Simulation summary

- HfZrO4 (HZO) (#7), pair made of an yttrium-for-zirconium substitution and a hydrogen interstitial defect, total magnetization (μB): 1 for q = +1, 0 for q = 0, metastable minimum for q = 0: DD-r²SCAN + one-dimensional multiphonon theory with HSE06 coupling (remark: the same atoms are lower as another defect; the host also self-traps holes; from an extrapolated curve; near or past the s-wave limit, so it only shows fast capture; such values missed their lab check badly, and real capture can be far faster) direct multiphonon capture cross-section at 300 K (hole capture at charge 0) 3.1e-14 cm²